{"compound": "LaCoPdSb₂", "space_group": "P4/nmm, #129", "method": "vdW-DF2", "density of states within about 0.2 eV of the Fermi energy [states/eV per atom]": 0.494}
{"compound": "Fe₂IrB₃", "space_group": "R32, #155", "method": "DFT-PBEsol", "density of states within about 0.2 eV of the Fermi energy [states/eV per atom]": 0.522, "G_Hill [GPa]": 153.5, "isotropic Young's modulus in the Voigt–Reuss–Hill (VRH) scheme [GPa]": 396.5, "C11 [GPa]": 446.1, "C12 [GPa]": 239.2, "C13 [GPa]": 209.1}
{"compound": "beta1-Cu₃Al", "space_group": "Fm3̄m, #225", "system": "+1.5% biaxial strain in the (110) plane", "method": "SCAN+rVV10", "density of states within about 0.2 eV of the Fermi energy [states/eV per atom]": 0.254, "mean carrier speed at the Fermi energy [10⁵ m/s]": 12.20, "strain energy Es [meV per atom]": 2.920, "half-trace of the in-plane stress tensor (compression negative) [GPa]": 3.941}
{"compound": "Ge₃S₄Te₂", "space_group": "C2/m, #12", "method": "EV93", "density of states within about 0.2 eV of the Fermi energy [states/eV per atom]": 0.186}
{"compound": "SbO₂", "space_group": "I4₁/amd, #141", "method": "DFT-r2SCAN", "density of states within about 0.2 eV of the Fermi energy [states/eV per atom]": 0.226}
{"compound": "ordered GaAs₀.₇₅Sb₀.₂₅", "space_group": "R3m, #160", "system": "on the lattice of In4As3Sb", "method": "MS-B86bl", "density of states within about 0.2 eV of the Fermi energy [states/eV per atom]": 0.047}
{"compound": "Ga2SeTe2", "space_group": "R3m", "system": "on the lattice of Sb2SeTe2", "method": "rev-vdW-DF2", "remark": "doubtful: a control may not isolate what it is meant to, or may not be quite as described", "density of states within about 0.2 eV of the Fermi energy [states/eV per atom]": 0.442}
{"compound": "Co₃Ga", "space_group": "Fm3̄m, #225", "method": "BEEF-vdW", "density of states within about 0.2 eV of the Fermi energy [states/eV per atom]": 1.162, "mean carrier speed at the Fermi energy [10⁵ m/s]": 2.306, "spin polarization P close to the Fermi level [%]": -65.52, "largest on-site spin moment [μ_B]": 1.741}
{"compound": "MnAuNiAl", "space_group": "Pmmm", "system": "on the lattice of MnRhNiAl", "method": "DFT (LDA)", "density of states within about 0.2 eV of the Fermi energy [states/eV per atom]": 0.732, "mean carrier speed at the Fermi energy [10⁵ m/s]": 3.314, "spin polarization P close to the Fermi level [%]": -56.63, "largest on-site spin moment [μ_B]": 3.165, "MCA energy (positive for easy-axis anisotropy) [meV per atom]": -0.071, "MAE density (easy axis if positive) [MJ/m³]": -0.938}
{"compound": "1T-SiTe₂", "method": "HSE06+D3(BJ)", "remark": "doubtful: the k-mesh, or the interpolation on it, may be too coarse", "density of states within about 0.2 eV of the Fermi energy [states/eV per atom]": 0.314}
{"compound": "Ta₂WS₄Te₂", "space_group": "P3m1, #156", "method": "optB88-vdW", "density of states within about 0.2 eV of the Fermi energy [states/eV per atom]": 0.734}
{"compound": "Ag₃In₂", "space_group": "P3̄m1, #164", "method": "DFT (LDA)", "density of states within about 0.2 eV of the Fermi energy [states/eV per atom]": 0.248}
{"compound": "Zr₃S₃Se₂Te", "space_group": "P3m1, #156", "system": "+1.6% biaxial strain in the (0001) plane", "method": "TM", "density of states within about 0.2 eV of the Fermi energy [states/eV per atom]": 0.223}
{"compound": "Zr₂B₃", "space_group": "Cmcm, #63", "method": "DFT (LDA)", "density of states within about 0.2 eV of the Fermi energy [states/eV per atom]": 0.396}
{"compound": "RuPt4NiSi4", "space_group": "Amm2", "system": "+1% uniaxial strain along [100], other dimensions held", "method": "DFT-r2SCAN", "density of states within about 0.2 eV of the Fermi energy [states/eV per atom]": 0.470, "strain energy Es [meV per atom]": 1.633, "uniaxial stress σ (positive in tension) [GPa]": 3.487}
{"compound": "VW₂Si₆", "space_group": "Immm, #71", "system": "at 8 GPa", "method": "LAK", "density of states within about 0.2 eV of the Fermi energy [states/eV per atom]": 0.267}
{"compound": "Ni₃CuSn₃", "space_group": "Cm, #8", "method": "DFT-r2SCAN", "density of states within about 0.2 eV of the Fermi energy [states/eV per atom]": 0.507}
{"compound": "Mg₄LaAl₃", "space_group": "P4/mmm, #123", "method": "r2SCAN+SOC", "density of states within about 0.2 eV of the Fermi energy [states/eV per atom]": 0.361}
{"compound": "Hg₂ZnSe₃", "space_group": "P3̄m1, #164", "method": "rVV10", "density of states within about 0.2 eV of the Fermi energy [states/eV per atom]": 0.478}
{"compound": "NiAgAl₂", "space_group": "Imm2, #44", "method": "r2SCAN+rVV10", "density of states within about 0.2 eV of the Fermi energy [states/eV per atom]": 0.386, "mean carrier speed at the Fermi energy [10⁵ m/s]": 6.931}
{"compound": "Pt₂Ni₃Pb₄", "space_group": "P3m1, #156", "system": "at 6 GPa", "method": "r2SCAN+SOC", "density of states within about 0.2 eV of the Fermi energy [states/eV per atom]": 0.477}
{"compound": "CdSnTe2", "space_group": "P4/mmm", "system": "on the lattice of PbSnTe2", "method": "DFT-PBEsol", "density of states within about 0.2 eV of the Fermi energy [states/eV per atom]": 0.257, "mean carrier speed at the Fermi energy [10⁵ m/s]": 5.900, "G_Hill [GPa]": 18.20, "isotropic Young's modulus in the Voigt–Reuss–Hill (VRH) scheme [GPa]": 45.24, "C11 [GPa]": 52.49, "C12 [GPa]": 21.78}
{"compound": "ZnTa₄In₅", "space_group": "P4/mmm, #123", "system": "on the lattice of ZnZr4In5", "method": "vdW-DF3-opt2", "density of states within about 0.2 eV of the Fermi energy [states/eV per atom]": 0.743}
{"compound": "MgHf₂N", "space_group": "C2/m, #12", "method": "DFT-r2SCAN", "density of states within about 0.2 eV of the Fermi energy [states/eV per atom]": 0.505, "mean carrier speed at the Fermi energy [10⁵ m/s]": 3.971}
{"compound": "Fe2PtAu3Ir2", "space_group": "Pmmm", "system": "+1.6% biaxial strain in the (010) plane, other dimensions held", "method": "DFT-PBEsol", "density of states within about 0.2 eV of the Fermi energy [states/eV per atom]": 1.009, "spin polarization P close to the Fermi level [%]": -49.68, "largest on-site spin moment [μ_B]": 3.199, "strain energy Es [meV per atom]": 10.75, "half-trace of the in-plane stress tensor (compression negative) [GPa]": 7.157}
{"compound": "ZnPd₂In", "space_group": "Fm3̄m, #225", "method": "rMS-RPBEl", "density of states within about 0.2 eV of the Fermi energy [states/eV per atom]": 0.367, "mean carrier speed at the Fermi energy [10⁵ m/s]": 9.751}
{"compound": "NbSn₂SSe₅", "space_group": "P3m1, #156", "method": "HSE06+D3(BJ)", "density of states within about 0.2 eV of the Fermi energy [states/eV per atom]": 0.199}
{"compound": "monoclinic NbTe₂", "system": "+3% biaxial strain in the (010) plane", "method": "MS-B86bl", "density of states within about 0.2 eV of the Fermi energy [states/eV per atom]": 0.421}
{"compound": "HfWSe₂Te₂", "space_group": "P3m1, #156", "system": "at 1.5 GPa", "method": "DFT-r2SCAN", "density of states within about 0.2 eV of the Fermi energy [states/eV per atom]": 0.264}
{"compound": "BaPb₃", "space_group": "Pm3̄m, #221", "method": "GW (G0W0@PBE)", "remark": "doubtful", "density of states within about 0.2 eV of the Fermi energy [states/eV per atom]": 0.372, "mean carrier speed at the Fermi energy [10⁵ m/s]": 4.030}
{"compound": "MnRh₂Si", "space_group": "Fm3̄m, #225", "method": "DFT (LDA)", "density of states within about 0.2 eV of the Fermi energy [states/eV per atom]": 0.583, "mean carrier speed at the Fermi energy [10⁵ m/s]": 3.436, "spin polarization P close to the Fermi level [%]": -12.26, "largest on-site spin moment [μ_B]": 3.382}
{"compound": "Y₂Pt₃PdSn₂", "space_group": "P3m1, #156", "method": "DFT-PBEsol", "density of states within about 0.2 eV of the Fermi energy [states/eV per atom]": 0.447, "G_Hill [GPa]": 55.07, "isotropic Young's modulus in the Voigt–Reuss–Hill (VRH) scheme [GPa]": 145.9, "C11 [GPa]": 229.6, "C12 [GPa]": 121.8, "C13 [GPa]": 88.98}